Calculated properties

Ca2Ag2Si in C2/c | r²SCAN | reflectance at 450 nm: 57 % | reflectance at 550 nm: 59 % | reflectance at 633 nm: 59 % | reflectance at 650 nm: 60 %
tetragonal Cs₄AuSe in I4₁/amd | r²SCAN | average net Bader charge per Cs atom: 0.67 e | average net Bader charge per Au atom: -1.16 e | average net Bader charge per Se atom: -1.51 e
tetragonal Ti₃Ru₂Pd in P4/mmm | r²SCAN | intraband plasma frequency: 4.05 eV | rms band velocity at the Fermi level: 3.25 ×10⁵ m/s | resistivity–mean free path product (ρλ): 10.7 ×10⁻¹⁶ Ω m² | minimum plasma energy ħω_p: 3.98 eV | ωp,max: 4.18 eV | figure of merit ρλ along the optimal transport axis: 9.74 ×10⁻¹⁶ Ω m²
tetragonal Nb₂CrIr₉ in P4/mmm | r²SCAN | intraband plasma frequency: 4.94 eV | rms band velocity at the Fermi level: 5.12 ×10⁵ m/s | resistivity–mean free path product (ρλ): 11.6 ×10⁻¹⁶ Ω m² | minimum plasma energy ħω_p: 4.31 eV | ωp,max: 5.22 eV | figure of merit ρλ along the optimal transport axis: 10.5 ×10⁻¹⁶ Ω m²
orthorhombic Sc₄ZnS₂ in Cmcm | r²SCAN | real dielectric function ε1(633 nm): -0.99 | imaginary relative permittivity (2nk) at 633 nm: 14
triclinic BSeS in P1̄ | r2SCAN+rVV10 | hole mass mh at 27 degrees from [101̄]: 0.35 m_e | hole mass mh at 16 degrees from [11̄1]: 2.1 m_e | effective hole mass along a direction 19 degrees from the crystallographic b axis: 7.0 m_e
cubic MgNiPdSn in F4̄3m | r²SCAN | real dielectric function ε1(633 nm): 1.5 | imaginary relative permittivity (2nk) at 633 nm: 7.3
rhombohedral Rb₃Ce₃PuS₈ in R3̄m | r2SCAN+rVV10 | density of states at the Fermi level: 1.02 per eV per atom
rhombohedral Cs₃Sc₂Cl₉ in R3̄c | r2SCAN+rVV10 shifted to the HSE06 gap | n(0): 1.75 | high-frequency relative permittivity: 3.06 | 589 nm refractive index: 1.78 | birefringence in the long-wavelength limit: 0.018 | Δn(589 nm): 0.020 | V-number: 36
FrNi(SeO4)2 in P-1 | HSE | calculated electronic band gap: 2.2 eV
monoclinic ScCrF₅ in P2₁/c | HSE | calculated electronic band gap: 4.6 eV
orthorhombic LaCo₅P₃ in Cmcm | r²SCAN (remark: metallic, and in good metals electrons carry most of the heat) | B/G ratio: 1.86 | longitudinal speed of sound: 6.37 km/s | transverse sound velocity: 3.57 km/s | Debye-averaged speed of sound: 3.97 km/s | Debye temperature θD: 502 K | theoretical minimum κL: 1.4 W m-1 K-1
GdFe3(BO3)4 in R32 | r2SCAN+U | CBM effective mass: 33.00 m_e
orthorhombic ScRhO₃ in Cmcm | r²SCAN | r2SCAN Eg w/o SOC: 1.67 eV
rhombohedral Li₄TbDy₃Te₈ in R3̄m | r2SCAN+rVV10 | conduction-band effective mass parallel to the ab plane: 0.36 m_e | electron effective mass along [001]: 0.49 m_e
tetragonal YSn₂Bi in P4/mmm | r2SCAN+rVV10 | DOS at the Fermi level (SOC included): 0.43 per eV per atom
orthorhombic K₂Ce₂S₅ in Cmce | r2SCAN+rVV10 | G: 22.6 GPa | Young's modulus: 58.3 GPa | Poisson's ratio (μ): 0.29 | D_calc: 3.83 g/cm3 | inverse volume compressibility: 45.5 GPa | elastic anisotropy index Aᵁ: 1.2
Na3CuTi2S6 in C2/m | r²SCAN | m*h,a: 0.71 m_e | b-axis hole effective mass: 0.77 m_e | effective hole mass along the ab-plane normal: 6.5 m_e
trigonal TaMn₃ in P3m1 | r²SCAN | elastic stiffness constant C11: 239 GPa | elastic stiffness constant C12: 18.1 GPa | elastic stiffness constant C13: 44.3 GPa | elastic stiffness constant C33: 277 GPa | elastic stiffness constant C44: 94.4 GPa | elastic stiffness constant C14: 1.5 GPa
Mg2Sn2Bi in P21/m | r2SCAN+rVV10 | absorption cross section per unit volume of a small sphere in water from 400 to 700 nm: 19 μm²/μm³ | absorption cross section per unit volume of a small sphere in water from 700 to 1350 nm: 1.2 μm²/μm³
orthorhombic CrNiAs in Pnma | r²SCAN | chromium electric field gradient (Vzz): -1.45 ×10²¹ V/m² | asymmetry parameter of the electric field gradient at Cr: 0.15 | abs(CQ) for Cr: 5.25 MHz | frequency of the uppermost Cr NQR line: 2.63 MHz | nickel electric field gradient (Vzz): 0.76 ×10²¹ V/m² | asymmetry parameter of the electric field gradient at Ni: 0.58
ZrTi2 in Cmcm | r²SCAN | zirconium electric field gradient (Vzz): 3.89 ×10²¹ V/m² | asymmetry parameter of the electric field gradient at Zr: 0.62 | abs(CQ) for Zr: 16.5 MHz | frequency of the uppermost Zr NQR line: 4.66 MHz
trigonal RbKUCl₆ in P3̄1c | r2SCAN+U | absolute value of the spin moment μS at the U site (SOC included): 1.77 μ_B | total spin mag. moment incl. SO coupling: 1.90 μB per formula unit
tetragonal V₃Mn₂Ru in P4/mmm | r²SCAN | Mn local moment: 2.79 μ_B | Ru local moment: 0.52 μ_B